Simulation summary

compound & space group & case & theory & remark & calculated E$_{gap}$ [eV] & experiment \\
\hline
Sr$_{2}$P$_{2}$O$_{2}$S$_{3}$ & No. 12 & - & DD-r²SCANH+SOC & - & 1.63 & - \\
Sr$_{2}$ZnPAs & No. 36 & - & r²SCAN+D4 & - & 0.93 & - \\
BaTiNb$_{2}$O$_{8}$ & No. 164 & - & rev-vdW-DF2 & - & 2.85 & - \\
BaAuCdGe2 & I-4m2 & - & DFT-HSE06 & - & 0.00 & - \\
FeSi$_{2}$ & No. 140 & - & r²SCAN+rVV10 & not the ground state & 0.00 & FeSi2 (Cmce): band gap 0.88 eV (thermal gap extrapolated to 0 K, intrinsic range, resistivity vs temperature) \\
ScTiSnN & No. 187 & - & rSCAN & - & 0.00 & - \\
SnSi$_{4}$O$_{9}$ & No. 5 & - & GW (G₀W₀@PBEsol) & - & 5.29 & - \\
CdSn$_{3}$Se$_{4}$ & No. 123 & under +1.5% shear between [100] and [001] & HSE03 & - & 0.00 & - \\
CsRbOsO$_{2}$F$_{4}$ & No. 8 & - & DFT-HSE06 & - & 3.18 & - \\
CuAu-ordered Ga$_{0.5}$Al$_{0.5}$N & - & - & HLE17 & - & 3.36 & - \\
ordered Sc$_{0.25}$In$_{0.25}$Al$_{0.5}$N & No. 10 & - & SCAN0 & - & 4.10 & - \\
MgZn5S3Se3 & P3m1 & +2.4% biaxial strain in the (0001) plane & DFT-HSE06 & - & 2.74 & - \\